Relaxed structures from a DFT study of O on Si's site at the coherent twin boundary on (111) in Si (Fd-3m)

They can include metastable forms and reference structures, such as a clean host or a free molecule. Learned potentials proposed many of the starting structures, and made any amorphous part.

A guest at one site (OSi287), relaxed in r2SCAN:
288
Lattice="11.5496 -6.6682 0 0 13.3363 0 0 0 37.7546" pbc="T T T"
Si 0.005 0.038 0
Si 3.845 0.038 0
Si 1.925 10.063 0.03
Si 9.626 -3.283 2.346
Si 7.687 0.048 2.338
Si 1.925 3.385 2.331
Si 5.773 3.385 2.346
Si -0.001 6.721 2.341
Si 3.85 6.721 2.341
Si 7.712 6.716 2.338
Si 5.78 -3.293 2.354
Si 0.006 0.048 2.363
Si 3.843 0.048 2.363
Si 9.62 3.375 2.354
Si 1.925 10.09 2.407
Si 7.711 -4.403 3.139
Si 5.77 -1.069 3.138
Si 9.615 -1.054 3.114
Si 0.008 2.275 3.123
Si 3.842 2.275 3.123
Si 7.689 2.265 3.139
Si 1.925 5.606 3.115
Si 5.784 5.614 3.114
Si 9.63 5.599 3.138
Si 0 8.941 3.141
Si 3.85 8.941 3.141
Si 1.925 -1.007 3.237
Si 7.727 -4.4 5.5
Si 5.761 -1.07 5.495
Si 9.597 -1.032 5.464
Si 0.001 2.307 5.482
Si 3.848 2.307 5.482
Si 7.672 2.268 5.5
Si 1.925 5.603 5.467
Si 5.801 5.636 5.464
Si 9.638 5.598 5.495
Si 0.004 8.949 5.495
Si 3.845 8.949 5.495
Si 1.925 -0.917 5.649
Si 11.513 -2.138 6.228
Si 3.886 4.53 6.228
Si 9.663 -5.518 6.282
Si 3.83 -2.163 6.292
Si 7.696 -2.176 6.266
Si 5.736 1.15 6.283
Si 9.608 1.176 6.273
Si 7.703 4.493 6.266
Si 1.925 7.816 6.26
Si 5.791 7.844 6.273
Si 0.019 11.173 6.292
Si 1.924 1.395 6.458
Si 9.859 -5.587 8.634
Si 7.702 -2.238 8.618
Si 11.543 -2.217 8.571
Si 5.541 1.081 8.634
Si 9.551 1.09 8.624
Si 7.697 4.43 8.618
Si 3.856 4.451 8.571
Si 1.925 7.736 8.61
Si 5.849 7.758 8.624
Si 0 11.043 8.636
Si 3.849 11.043 8.636
Si 1.925 3.235 9.102
O 1.925 0.203 9.203
Si 9.65 -3.355 9.389
Si 7.569 -0.014 9.399
Si 11.522 -0.014 9.396
Si 5.749 3.314 9.389
Si 9.603 3.305 9.418
Si 3.878 6.654 9.396
Si 7.831 6.655 9.399
Si 1.925 9.928 9.41
Si 5.795 9.973 9.418
Si 0.292 -0.128 9.487
Si 3.558 -0.128 9.488
Si 1.925 3.219 11.574
Si 9.627 -3.366 11.763
Si 3.843 -0.057 11.825
Si 7.683 -0.038 11.773
Si 5.772 3.302 11.763
Si 9.621 3.29 11.788
Si 0.002 6.619 11.766
Si 3.848 6.619 11.766
Si 7.716 6.63 11.773
Si 1.925 9.952 11.786
Si 5.778 9.958 11.789
Si 0.006 13.279 11.825
Si 0.039 4.373 12.493
Si 3.81 4.373 12.493
Si 7.701 -2.261 12.565
Si 1.925 1.078 12.579
Si 5.771 1.081 12.566
Si 9.621 1.06 12.558
Si 7.697 4.407 12.565
Si 1.924 7.73 12.563
Si 5.778 7.728 12.558
Si 9.628 7.749 12.566
Si -0.001 11.055 12.589
Si 3.85 11.055 12.589
Si 7.703 -2.259 14.918
Si 1.925 1.086 14.933
Si 5.771 1.079 14.921
Si 9.623 1.07 14.914
Si 0.021 4.395 14.872
Si 3.829 4.395 14.872
Si 7.697 4.409 14.918
Si 1.925 7.737 14.919
Si 5.776 7.738 14.914
Si 9.628 7.747 14.921
Si -0.001 11.068 14.938
Si 3.851 11.068 14.938
Si 9.641 -1.158 15.681
Si 5.777 -1.146 15.706
Si 0 2.193 15.709
Si 3.85 2.193 15.709
Si 7.7 2.185 15.704
Si 11.548 2.177 15.711
Si 1.925 5.513 15.694
Si 5.758 5.51 15.681
Si 9.622 5.522 15.706
Si 3.851 8.845 15.711
Si 7.699 8.854 15.704
Si 1.925 12.191 15.706
Si 9.634 -1.145 18.047
Si 5.766 5.523 18.047
Si 5.777 -1.138 18.063
Si -0.001 2.199 18.067
Si 3.851 2.199 18.066
Si 7.701 2.194 18.062
Si 1.925 5.525 18.056
Si 9.623 5.53 18.063
Si 0 8.858 18.067
Si 3.85 8.858 18.067
Si 7.699 8.863 18.062
Si 1.925 12.199 18.064
Si 3.851 -0.025 18.849
Si 7.707 -0.03 18.841
Si 9.625 3.307 18.85
Si 0.002 6.636 18.849
Si 3.848 6.636 18.849
Si 7.692 6.638 18.841
Si 11.548 6.643 18.849
Si 1.925 9.975 18.848
Si 5.774 9.975 18.85
Si 9.623 -3.361 18.85
Si 1.925 3.308 18.853
Si 5.776 3.308 18.85
Si 9.624 -3.351 21.209
Si 3.851 -0.017 21.208
Si 7.704 -0.02 21.203
Si 1.925 3.317 21.211
Si 5.776 3.317 21.209
Si 9.625 3.316 21.208
Si 0.001 6.648 21.208
Si 3.849 6.648 21.208
Si 7.696 6.649 21.203
Si 1.925 9.984 21.207
Si 5.775 9.985 21.208
Si 0 13.319 21.208
Si 7.699 -2.239 21.996
Si 1.925 1.095 21.996
Si 5.778 1.094 21.992
Si 9.626 1.094 21.994
Si -0.001 4.428 21.998
Si 3.85 4.428 21.998
Si 7.7 4.429 21.996
Si 1.925 7.762 21.994
Si 5.774 7.762 21.994
Si 9.622 7.762 21.992
Si 0 11.097 21.995
Si 3.85 11.097 21.995
Si 7.7 -2.23 24.355
Si 1.925 1.104 24.354
Si 5.776 1.104 24.352
Si 9.625 1.104 24.353
Si 0 4.438 24.356
Si 3.85 4.438 24.356
Si 7.7 4.439 24.355
Si 1.925 7.772 24.353
Si 5.775 7.772 24.353
Si 9.624 7.772 24.352
Si 0 11.106 24.354
Si 3.85 11.106 24.354
Si 5.775 -1.117 25.141
Si 9.624 -1.117 25.142
Si -0.001 2.216 25.141
Si 3.851 2.216 25.141
Si 7.7 2.216 25.14
Si 1.925 5.551 25.141
Si 5.775 5.551 25.142
Si 9.625 5.551 25.141
Si 0 8.885 25.14
Si 3.85 8.885 25.14
Si 7.699 8.885 25.14
Si 1.925 12.219 25.141
Si 7.7 -4.442 27.498
Si 1.925 -1.108 27.498
Si 5.775 -1.108 27.498
Si 9.625 -1.107 27.499
Si 0 2.226 27.498
Si 3.85 2.226 27.498
Si 7.7 2.226 27.498
Si 1.925 5.561 27.498
Si 5.775 5.561 27.499
Si 9.625 5.56 27.498
Si 0 8.895 27.498
Si 3.85 8.895 27.498
Si 5.775 -3.329 28.288
Si 9.625 -3.329 28.288
Si 0 0.005 28.289
Si 3.85 0.005 28.289
Si 7.699 0.005 28.288
Si 1.925 3.34 28.288
Si 5.775 3.339 28.288
Si 9.625 3.339 28.288
Si 0 6.673 28.289
Si 3.85 6.673 28.289
Si 7.701 6.673 28.288
Si 1.925 10.007 28.288
Si 5.775 -3.318 30.667
Si 9.625 -3.318 30.665
Si 0.001 0.016 30.666
Si 3.849 0.016 30.666
Si 7.699 0.016 30.666
Si 1.925 3.354 30.667
Si 5.775 3.351 30.665
Si 9.625 3.35 30.667
Si 0 6.686 30.667
Si 3.85 6.686 30.667
Si 7.701 6.684 30.666
Si 1.925 10.019 30.666
Si 7.701 -4.428 31.456
Si 1.925 -1.094 31.457
Si 5.774 -1.094 31.458
Si 9.624 -1.093 31.455
Si 0.001 2.241 31.455
Si 3.849 2.241 31.455
Si 7.699 2.24 31.456
Si 1.925 5.579 31.46
Si 5.776 5.575 31.455
Si 9.626 5.574 31.458
Si 0.001 8.91 31.458
Si 3.85 8.91 31.458
Si 7.702 -4.419 33.813
Si 1.925 -1.086 33.815
Si 5.773 -1.084 33.815
Si 9.623 -1.083 33.811
Si 7.698 2.25 33.813
Si 0.002 2.251 33.811
Si 3.848 2.251 33.811
Si 1.925 5.592 33.819
Si 5.776 5.585 33.811
Si 9.627 5.584 33.815
Si 0 8.92 33.815
Si 3.85 8.92 33.815
Si 9.629 -5.528 34.599
Si 3.849 -2.194 34.606
Si 7.699 -2.195 34.598
Si 1.925 1.139 34.598
Si 5.771 1.14 34.6
Si 9.623 1.141 34.598
Si 0 4.476 34.596
Si 3.851 4.476 34.596
Si 7.7 4.474 34.599
Si 1.925 7.819 34.611
Si 5.776 7.809 34.598
Si 0.001 11.142 34.606
Si 9.631 -5.518 36.958
Si 3.849 -2.184 36.968
Si 7.698 -2.185 36.957
Si 1.925 1.147 36.957
Si 5.768 1.15 36.958
Si 9.621 1.15 36.956
Si -0.001 4.487 36.953
Si 3.85 4.487 36.953
Si 7.701 4.483 36.957
Si 1.925 7.836 36.975
Si 5.778 7.818 36.956
Si 0 11.152 36.968
Si 5.777 -3.297 37.749
Si 9.626 -3.294 37.742
Si 7.694 0.04 37.738
Si 1.925 3.374 37.731
Si 5.773 3.375 37.742
Si 9.623 3.371 37.749
Si 0 6.712 37.74
Si 3.85 6.712 37.74
Si 7.706 6.708 37.738

A guest at one site (OSi287), relaxed in r2SCAN:
288
Lattice="11.5496 -6.6682 0 0 13.3363 0 0 0 37.7546" pbc="T T T"
Si 9.671 -3.363 0.041
Si 0.025 -0.011 0.006
Si 1.945 3.313 0.006
Si 0.024 6.653 0
Si 7.722 6.651 0
Si 3.882 -0.021 2.34
Si 5.812 3.312 2.348
Si 9.662 3.323 2.345
Si 3.876 6.637 2.345
Si 1.96 9.977 2.347
Si 9.698 -3.38 2.418
Si 0.033 -0.014 2.368
Si 7.737 -0.025 2.351
Si 1.952 3.308 2.369
Si 7.725 6.648 2.36
Si 0.027 6.652 2.36
Si 5.813 9.978 2.351
Si 5.806 -1.132 3.126
Si 3.885 2.2 3.122
Si 7.744 2.204 3.122
Si 1.949 5.534 3.143
Si 5.798 5.531 3.144
Si 9.654 5.542 3.143
Si 0.032 8.879 3.143
Si 3.886 8.858 3.121
Si 1.959 12.202 3.122
Si 7.737 -4.467 3.15
Si 9.66 -1.137 3.15
Si 0.087 2.17 3.26
Si 7.744 -4.467 5.506
Si 5.801 -1.13 5.479
Si 9.662 -1.145 5.506
Si 3.92 2.205 5.472
Si 7.768 2.208 5.472
Si 1.942 5.53 5.5
Si 5.794 5.523 5.505
Si 9.653 5.551 5.5
Si 3.893 8.834 5.471
Si 0.036 8.885 5.504
Si 1.972 12.168 5.472
Si 0.156 2.129 5.676
Si 5.85 1.107 6.239
Si 3.888 11.046 6.239
Si 9.674 -5.569 6.306
Si 7.72 -2.238 6.271
Si 9.671 1.09 6.28
Si 0.033 4.404 6.306
Si 3.859 4.413 6.288
Si 7.73 4.428 6.273
Si 5.813 7.745 6.28
Si 1.953 7.757 6.273
Si 0.03 11.117 6.288
Si 2.175 0.964 6.433
O 2.638 0.697 8.033
Si 7.667 -2.207 8.621
Si 5.795 1.129 8.586
Si 9.627 1.153 8.632
Si 3.746 4.341 8.642
Si 7.683 4.461 8.625
Si 1.901 7.782 8.625
Si 5.734 7.754 8.632
Si 3.841 11.083 8.586
Si 0.035 11.252 8.642
Si 9.594 -5.53 8.653
Si 11.508 -2.215 8.653
Si 3.773 0.041 9.097
Si 9.57 -3.306 9.424
Si 7.691 0.018 9.412
Si 11.527 0.016 9.43
Si 5.744 3.34 9.401
Si 9.639 3.405 9.414
Si 3.793 6.616 9.414
Si 7.67 6.676 9.429
Si 1.901 10.021 9.401
Si 5.749 9.995 9.413
Si 11.547 -6.494 9.478
Si 1.771 3.245 9.479
Si 3.723 0.07 11.577
Si 11.489 -6.624 11.813
Si 5.722 -3.304 11.782
Si 9.57 -3.306 11.797
Si 7.645 0.026 11.782
Si 11.503 0.025 11.797
Si 1.853 3.359 11.813
Si 5.739 3.35 11.773
Si 9.59 3.368 11.785
Si 3.801 6.676 11.786
Si 7.651 6.691 11.797
Si 1.89 10.021 11.773
Si 3.794 -2.142 12.499
Si 5.674 1.114 12.499
Si 9.566 -5.523 12.596
Si 7.647 -2.196 12.576
Si 11.488 -2.194 12.596
Si 1.874 1.137 12.592
Si 9.573 1.14 12.572
Si 3.81 4.453 12.571
Si 7.658 4.466 12.576
Si 11.52 4.471 12.571
Si 1.883 7.8 12.576
Si 5.721 7.804 12.572
Si 9.581 -5.533 14.945
Si 3.808 -2.177 14.878
Si 7.655 -2.2 14.931
Si 11.504 -2.201 14.945
Si 1.895 1.126 14.944
Si 5.712 1.12 14.877
Si 9.582 1.134 14.927
Si 3.81 4.458 14.928
Si 7.659 4.463 14.929
Si 11.516 4.469 14.928
Si 1.887 7.801 14.929
Si 5.732 7.8 14.927
Si 11.514 -4.428 15.719
Si 5.728 -1.087 15.701
Si 9.58 -1.088 15.72
Si 3.816 2.239 15.719
Si 7.642 2.232 15.689
Si 11.51 2.243 15.712
Si 1.888 5.577 15.714
Si 5.734 5.576 15.712
Si 9.587 5.574 15.714
Si 3.81 8.931 15.689
Si 7.655 8.914 15.72
Si 1.891 12.241 15.719
Si 11.519 -4.43 18.075
Si 5.739 -1.093 18.064
Si 9.59 -1.094 18.076
Si 3.822 2.237 18.075
Si 7.658 2.233 18.055
Si 11.517 2.239 18.071
Si 1.895 5.573 18.072
Si 5.742 5.573 18.071
Si 9.593 5.571 18.072
Si 3.818 8.918 18.055
Si 7.665 8.909 18.076
Si 1.896 12.238 18.076
Si 9.587 3.344 18.849
Si 3.82 6.692 18.849
Si 5.741 -3.315 18.856
Si 9.593 -3.319 18.859
Si 3.819 0.015 18.862
Si 7.663 0.016 18.856
Si 11.519 0.015 18.858
Si 1.896 3.349 18.858
Si 5.745 3.35 18.859
Si 7.669 6.683 18.858
Si 11.52 6.681 18.859
Si 1.894 10.016 18.86
Si 9.602 -3.323 21.218
Si 3.827 0.011 21.22
Si 7.674 0.012 21.216
Si 11.527 0.011 21.217
Si 1.903 3.345 21.217
Si 5.753 3.346 21.218
Si 9.598 3.343 21.211
Si 3.827 6.683 21.211
Si 7.677 6.679 21.217
Si 11.527 6.678 21.217
Si 1.902 10.012 21.218
Si 5.75 10.015 21.216
Si 7.677 -2.212 22.003
Si 11.528 -2.212 22.004
Si 1.903 1.122 22.004
Si 5.752 1.122 22.006
Si 9.601 1.121 22.002
Si 3.829 4.459 22
Si 7.678 4.456 22.004
Si 11.525 4.453 22
Si 1.903 7.789 22.004
Si 5.753 7.791 22.002
Si 9.603 7.789 22.004
Si 3.827 11.124 22.006
Si 7.686 -2.217 24.362
Si 11.536 -2.217 24.362
Si 1.911 1.117 24.363
Si 5.761 1.118 24.364
Si 9.61 1.117 24.361
Si 3.836 4.453 24.361
Si 7.687 4.451 24.363
Si 11.535 4.45 24.36
Si 1.911 7.785 24.363
Si 5.761 7.786 24.361
Si 9.611 7.785 24.362
Si 3.836 11.119 24.364
Si 11.537 -4.44 25.149
Si 5.762 -1.106 25.15
Si 9.612 -1.106 25.148
Si 3.837 2.229 25.149
Si 7.687 2.228 25.15
Si 11.536 2.227 25.148
Si 1.912 5.562 25.149
Si 5.762 5.563 25.148
Si 9.612 5.562 25.149
Si 3.837 8.896 25.15
Si 7.687 8.896 25.148
Si 1.911 12.23 25.149
Si 11.545 -4.445 27.506
Si 5.771 -1.111 27.506
Si 9.62 -1.111 27.505
Si 3.846 2.223 27.506
Si 7.696 2.223 27.506
Si 11.545 2.223 27.506
Si 1.921 5.557 27.506
Si 5.771 5.558 27.505
Si 9.621 5.558 27.506
Si 3.846 8.891 27.506
Si 7.695 8.891 27.506
Si 1.921 12.226 27.506
Si 9.621 -3.334 28.296
Si 3.848 -0.001 28.296
Si 7.697 0 28.297
Si 11.546 0 28.296
Si 1.921 3.334 28.296
Si 5.772 3.334 28.295
Si 9.622 3.334 28.296
Si 3.846 6.668 28.296
Si 7.696 6.668 28.296
Si 11.546 6.668 28.296
Si 1.922 10.002 28.295
Si 5.772 10.002 28.297
Si 9.631 -3.34 30.673
Si 0.007 -0.005 30.674
Si 3.859 -0.008 30.675
Si 7.707 -0.006 30.674
Si 1.931 3.327 30.674
Si 5.781 3.328 30.673
Si 9.632 3.329 30.674
Si 0.006 6.662 30.675
Si 3.856 6.661 30.674
Si 7.706 6.662 30.675
Si 1.932 9.997 30.673
Si 5.782 9.996 30.674
Si 1.934 -1.117 31.463
Si 5.786 -1.12 31.468
Si 9.633 -1.118 31.465
Si 0.007 2.217 31.464
Si 3.858 2.215 31.463
Si 7.708 2.217 31.463
Si 1.932 5.549 31.465
Si 5.782 5.55 31.464
Si 9.633 5.552 31.465
Si 0.008 8.886 31.464
Si 3.858 8.884 31.463
Si 7.708 8.885 31.465
Si 1.942 -1.122 33.819
Si 5.798 -1.127 33.827
Si 9.642 -1.124 33.822
Si 0.014 2.212 33.821
Si 3.866 2.209 33.819
Si 7.716 2.212 33.819
Si 1.939 5.543 33.822
Si 5.789 5.544 33.821
Si 9.641 5.548 33.822
Si 0.016 8.882 33.821
Si 3.865 8.878 33.819
Si 7.717 8.879 33.822
Si 9.642 -5.567 34.612
Si 7.726 -2.24 34.621
Si 1.941 1.1 34.605
Si 5.794 1.098 34.604
Si 9.642 1.1 34.605
Si 0.016 4.433 34.612
Si 3.865 4.43 34.607
Si 7.717 4.435 34.604
Si 1.941 7.767 34.605
Si 5.791 7.767 34.605
Si 0.019 11.105 34.607
Si 3.869 11.1 34.604
Si 9.649 -5.572 36.973
Si 7.741 -2.25 36.985
Si 1.947 1.096 36.963
Si 5.802 1.093 36.962
Si 9.65 1.097 36.963
Si 0.023 4.428 36.973
Si 3.871 4.422 36.966
Si 7.725 4.431 36.962
Si 1.947 7.761 36.962
Si 5.798 7.761 36.963
Si 0.028 11.103 36.966
Si 3.877 11.095 36.962
Si 3.875 -0.017 37.741
Si 7.729 -0.02 37.75
Si 5.802 3.316 37.746
Si 9.654 3.322 37.744
Si 3.873 6.645 37.744
Si 1.952 9.984 37.746
Si 5.804 9.983 37.75

A guest at one site (OSi287), relaxed in r2SCAN:
288
Lattice="11.5496 -6.6682 0 0 13.3363 0 0 0 37.7546" pbc="T T T"
Si 5.776 -3.303 -0.002
Si 0.006 0.031 0.004
Si 3.845 0.031 0.004
Si 9.624 3.365 -0.002
Si 1.925 10.06 0.039
Si 9.622 -3.288 2.345
Si 7.688 0.041 2.343
Si 1.925 3.376 2.338
Si 5.777 3.381 2.346
Si 0.001 6.716 2.349
Si 3.849 6.716 2.349
Si 7.711 6.71 2.343
Si 5.777 -3.299 2.358
Si 0.007 0.04 2.366
Si 3.843 0.04 2.366
Si 9.622 3.369 2.358
Si 1.925 10.092 2.416
Si 7.708 -4.409 3.141
Si 5.77 -1.075 3.141
Si 9.616 -1.06 3.119
Si 0 2.267 3.119
Si 3.85 2.267 3.119
Si 7.692 2.259 3.142
Si 1.925 5.597 3.124
Si 5.784 5.608 3.119
Si 9.629 5.593 3.141
Si 0.003 8.938 3.148
Si 3.847 8.938 3.148
Si 1.925 -1.006 3.258
Si 7.716 -4.408 5.502
Si 11.527 -4.372 5.47
Si 5.762 -1.08 5.498
Si 9.599 -1.042 5.469
Si 3.872 2.296 5.47
Si 7.683 2.26 5.503
Si 1.925 5.592 5.477
Si 5.799 5.626 5.469
Si 9.636 5.588 5.498
Si 0.006 8.943 5.504
Si 3.843 8.943 5.504
Si 1.925 -0.926 5.674
Si 11.513 -2.153 6.237
Si 3.887 4.516 6.237
Si 9.645 -5.529 6.286
Si 3.833 -2.17 6.304
Si 7.697 -2.184 6.271
Si 5.754 1.139 6.286
Si 9.617 1.165 6.278
Si 7.702 4.484 6.271
Si 1.924 7.808 6.269
Si 5.782 7.834 6.278
Si 0.016 11.166 6.304
Si 1.925 1.406 6.431
O 1.925 1.939 8.031
Si 9.764 -5.593 8.64
Si 7.692 -2.242 8.623
Si 11.521 -2.212 8.584
Si 5.634 1.076 8.64
Si 9.584 1.092 8.63
Si 7.707 4.426 8.623
Si 3.878 4.458 8.584
Si 1.924 7.746 8.619
Si 5.815 7.764 8.63
Si 0.011 11.077 8.65
Si 3.838 11.077 8.651
Si 1.925 3.25 9.095
Si 9.631 -3.361 9.399
Si 7.628 -0.02 9.412
Si 11.533 -0.016 9.411
Si 5.767 3.308 9.399
Si 9.619 3.308 9.427
Si 7.771 6.648 9.412
Si 3.864 6.655 9.41
Si 1.925 9.944 9.422
Si 5.78 9.978 9.428
Si 0.151 -0.086 9.477
Si 3.697 -0.086 9.476
Si 1.925 3.192 11.575
Si 9.625 -3.37 11.771
Si 3.838 -0.071 11.811
Si 7.684 -0.043 11.784
Si 5.773 3.298 11.771
Si 9.623 3.284 11.795
Si 0.002 6.611 11.78
Si 3.847 6.611 11.78
Si 7.714 6.625 11.783
Si 1.924 9.944 11.795
Si 5.776 9.952 11.795
Si 0.011 13.265 11.811
Si 0.044 4.36 12.497
Si 3.804 4.36 12.497
Si 7.699 -2.266 12.574
Si 1.924 1.058 12.591
Si 5.764 1.076 12.569
Si 9.621 1.056 12.57
Si 7.699 4.402 12.574
Si 1.924 7.723 12.574
Si 5.777 7.724 12.57
Si 9.634 7.744 12.569
Si 0.002 11.049 12.594
Si 3.846 11.049 12.594
Si 7.702 -2.263 14.927
Si 1.924 1.081 14.943
Si 5.768 1.074 14.926
Si 9.623 1.067 14.925
Si 0.02 4.39 14.876
Si 3.828 4.39 14.875
Si 7.697 4.405 14.926
Si 1.924 7.733 14.929
Si 5.775 7.735 14.925
Si 9.63 7.742 14.926
Si 0.001 11.067 14.943
Si 3.848 11.067 14.943
Si 9.642 -1.163 15.687
Si 5.776 -1.15 15.712
Si -0.001 2.189 15.717
Si 3.849 2.189 15.717
Si 7.698 2.181 15.71
Si 1.924 5.507 15.699
Si 5.756 5.505 15.687
Si 9.622 5.518 15.712
Si -0.001 8.843 15.718
Si 3.849 8.844 15.718
Si 7.7 8.849 15.71
Si 1.924 12.188 15.717
Si 11.548 -4.474 18.074
Si 5.776 -1.143 18.07
Si 9.634 -1.15 18.053
Si 3.851 2.194 18.073
Si 7.699 2.189 18.069
Si 1.925 5.519 18.062
Si 5.765 5.518 18.053
Si 9.623 5.525 18.069
Si 0 8.854 18.074
Si 3.85 8.855 18.074
Si 7.699 8.858 18.069
Si 1.925 12.194 18.073
Si 7.707 -0.035 18.847
Si 7.692 6.633 18.847
Si 9.623 -3.365 18.857
Si 3.851 -0.03 18.856
Si 1.924 3.303 18.86
Si 5.775 3.303 18.857
Si 9.624 3.303 18.856
Si 0.002 6.632 18.854
Si 3.847 6.632 18.854
Si 11.548 6.639 18.856
Si 1.924 9.97 18.857
Si 5.775 9.971 18.856
Si 9.624 -3.356 21.216
Si 3.851 -0.022 21.215
Si 7.704 -0.024 21.209
Si 1.925 3.312 21.218
Si 5.776 3.312 21.216
Si 9.624 3.312 21.215
Si 0.001 6.643 21.214
Si 3.849 6.643 21.214
Si 7.696 6.644 21.209
Si 1.925 9.979 21.216
Si 5.775 9.98 21.215
Si -0.001 13.315 21.215
Si 7.699 -2.244 22.002
Si 1.925 1.09 22.002
Si 5.778 1.089 21.998
Si 9.626 1.089 22
Si -0.001 4.423 22.004
Si 3.85 4.423 22.004
Si 7.7 4.424 22.002
Si 1.925 7.757 22.001
Si 5.773 7.757 22
Si 9.621 7.757 21.998
Si 0 11.092 22.001
Si 3.85 11.092 22.001
Si 7.7 -2.234 24.361
Si 1.925 1.099 24.361
Si 5.776 1.099 24.358
Si 9.625 1.099 24.359
Si 0 4.433 24.362
Si 3.85 4.433 24.362
Si 7.7 4.434 24.361
Si 1.925 7.767 24.36
Si 5.775 7.767 24.359
Si 9.623 7.767 24.358
Si 0 11.102 24.36
Si 3.85 11.102 24.36
Si 5.775 -1.122 25.147
Si 9.625 -1.122 25.148
Si -0.001 2.211 25.146
Si 3.851 2.211 25.146
Si 7.7 2.212 25.146
Si 1.925 5.546 25.147
Si 5.775 5.546 25.148
Si 9.625 5.546 25.147
Si 0 8.88 25.146
Si 3.85 8.88 25.146
Si 7.699 8.88 25.146
Si 1.925 12.214 25.147
Si 7.7 -4.447 27.503
Si 1.925 -1.113 27.504
Si 5.775 -1.112 27.504
Si 9.625 -1.112 27.504
Si 0.001 2.221 27.504
Si 3.85 2.221 27.504
Si 7.701 2.221 27.503
Si 1.925 5.556 27.504
Si 5.776 5.556 27.504
Si 9.626 5.556 27.504
Si 0 8.89 27.503
Si 3.851 8.89 27.503
Si 5.775 -3.334 28.294
Si 9.625 -3.334 28.293
Si 0.001 0 28.294
Si 3.85 0 28.294
Si 7.7 0 28.294
Si 1.925 3.335 28.294
Si 5.775 3.334 28.293
Si 9.625 3.334 28.294
Si 0 6.669 28.295
Si 3.85 6.669 28.295
Si 7.701 6.668 28.294
Si 1.925 10.002 28.294
Si 5.775 -3.323 30.672
Si 9.625 -3.322 30.671
Si 0.001 0.012 30.672
Si 3.849 0.012 30.672
Si 7.699 0.011 30.672
Si 1.925 3.349 30.673
Si 5.775 3.346 30.671
Si 9.625 3.345 30.672
Si 0 6.681 30.672
Si 3.851 6.681 30.672
Si 7.701 6.679 30.672
Si 1.925 10.014 30.671
Si 7.701 -4.433 31.462
Si 1.926 -1.099 31.462
Si 5.774 -1.099 31.462
Si 9.625 -1.098 31.461
Si 0.001 2.236 31.461
Si 3.85 2.236 31.461
Si 7.699 2.235 31.462
Si 1.926 5.574 31.466
Si 5.776 5.57 31.461
Si 9.627 5.57 31.462
Si 0.001 8.904 31.463
Si 3.85 8.905 31.463
Si 7.702 -4.424 33.819
Si 1.925 -1.091 33.819
Si 5.772 -1.089 33.82
Si 9.624 -1.089 33.817
Si 0.002 2.246 33.817
Si 3.848 2.246 33.817
Si 7.698 2.244 33.819
Si 1.925 5.587 33.825
Si 5.776 5.58 33.817
Si 9.628 5.579 33.82
Si 0 8.915 33.82
Si 3.85 8.915 33.82
Si 9.629 -5.533 34.605
Si 3.849 -2.2 34.61
Si 7.699 -2.199 34.602
Si 1.925 1.134 34.603
Si 5.771 1.135 34.605
Si 9.624 1.135 34.603
Si 0 4.471 34.602
Si 3.85 4.471 34.602
Si 7.701 4.469 34.602
Si 1.925 7.814 34.619
Si 5.776 7.803 34.603
Si 0.002 11.137 34.61
Si 9.632 -5.524 36.964
Si 3.849 -2.19 36.971
Si 7.697 -2.191 36.96
Si 1.925 1.141 36.961
Si 5.768 1.144 36.964
Si 9.623 1.144 36.961
Si 0 4.482 36.959
Si 3.85 4.482 36.96
Si 7.702 4.477 36.96
Si 1.925 7.832 36.983
Si 5.777 7.812 36.961
Si 0.001 11.146 36.971
Si 9.625 -3.298 37.744
Si 7.694 0.035 37.742
Si 1.925 3.368 37.739
Si 5.776 3.37 37.744
Si 0.001 6.707 37.748
Si 3.85 6.707 37.748
Si 7.706 6.703 37.742
